Task: estimate the DFT (r2SCAN) result for a (103) slab of BeCoTa4 (I422) (no spin).
Answer: surface energy per unit area 2.99 J/m^2

Task: estimate the DFT (r2SCAN) result for a (110) slab of InNbNi2 (Fm-3m) (no spin).
Answer: surface energy per unit area 1.77 J/m^2

Task: estimate the r2SCAN, against HSE06's band edges result for a sodium interstitial (Na(i)) in Sr6CaSnB6O18 (R-3).
Answer: donor ionization energy ΔE_D from the conduction band edge 1.92 eV and ionisation energy of the defect's deepest level with respect to the closer band edge 1.92 eV

Task: estimate the DFT (r2SCAN) result for Ca5P8 (C2/m).
Answer: incompressibility 56 GPa